First-principles data

Calculations on HfSiAs (space group P4/nmm) with derived from Eliashberg theory (on r2SCAN's linear response, with PBEsol's spin-orbit correction) yield a pair-breaking current density in the absence of defects of 5.3 MA/cm².
Calculations on trigonal In2Te (space group P-3m1) with derived from Eliashberg theory (on r2SCAN's linear response, with PBEsol's spin-orbit correction) yield a pair-breaking current density in the absence of defects of 4 MA/cm².
Calculations on WAlB (space group Cmcm) with derived from Eliashberg theory (on r2SCAN's linear response, with PBEsol's spin-orbit correction) yield a pair-breaking current density in the absence of defects of 0.00 MA/cm².
Calculations on HfZrC2 (space group P4/mmm) with derived from Eliashberg theory (on r2SCAN's linear response, with PBEsol's spin-orbit correction) yield a pair-breaking current density in the absence of defects of 0.00 MA/cm².